Within PBEsol, tetragonal NbO8TaZr2 (P-4m2, #115) is found to have a density of 7.573 g/cm³, a mean distance to the nearest neighbour of 2.061 Å, a lattice constant a of 3.561 Å, a lattice constant c of 10.10 Å and a mean distance from the Ta site to its 4 nearest neighbours of 2.040 Å. hexagonal BrNbP (P-6m2, #187) (-1% biaxial strain parallel to (0001)) was studied in LDA, where its density of states within about 0.4 eV of the Fermi level equals 0.663 states/eV per atom. tetragonal Li4NbO4 (I4/m, #87) was studied in PBE, where its volume equals 11.1 Å³/atom. Within SevenNet-0 (machine-learned potential), tetragonal Ba2O6TiZr (P4/mmm, #123) (lattice parameters set to Sr2ZrTiO6 values) is found to have a lowest optical phonon at the zone centre (negative if imaginary) of -270.3 cm⁻¹. Al12Sb3PAs8 (Cm) was studied in PET-OMAD-S (machine-learned potential), where its volume equals 24.1 Å³/atom. Within PET-OMat-S (machine-learned potential), monoclinic LuO8ScTa2 (P2, #3) (uniaxial [001] strain of +1.5%) is found to have a volume of 12.4 Å³/atom. TbFe3NiC (P6/mmm) was studied in PBE, where its lattice constant a equals 5.034 Å and its lattice constant c equals 6.775 Å. tetragonal O3PbTi (P4mm, #99) was studied in GW (G₀W₀@PBE), where its calculated band gap equals 3.53 eV. monoclinic AlGaPSb (Cm, #8) was studied in r2SCAN, where its mean electron mass equals 0.19 m_e. CaCoO2 (P4/mmm) (+1.6% uniaxial strain along [100], other dimensions held) was studied in PBE, where its density of states at the Fermi level equals 0.779 states/eV per atom, its mean Fermi velocity equals 2.764 10⁵ m/s, its spin polarisation near the Fermi level equals -77.79 %, its largest spin moment on one atom equals 1.828 μB, its energy relative to the unstrained cell equals 2.226 meV/atom and its uniaxial stress, positive in tension equals 4.041 GPa. MgZn2SSe2 (P3m1) was studied in PBEsol, where its static permittivity equals 9.0. Within PBEsol, cubic HfO2 (Fm-3m) (remark: doubtful: it includes the strain energy of another functional's geometry) is found to have an energy of formation of -3.68 eV/atom. In experiments on HfO2 (phase not stated), the formation enthalpy is -271.5 kcal/mol (298 K).